DFT results

compound, symmetry, theory, result
PdInF6, P-1, r2SCAN meta-GGA, electron mass (at 11° from c) 2.5 m_e; electron mass (at 9° from b) 6.5 m_e; electron mass (at 15° from the normal to the bc plane) 7.7 m_e
CaScMo2O8, I-4, r2SCAN+U, electron mass (in the ab plane) 3.0 m_e; electron mass (along c) 36 m_e